First-principles data

r2SCAN run on trigonal strontium zinc oxide [No. 152] (remark: without LO-TO splitting) finished: ω_max(Γ) = 642 cm^-1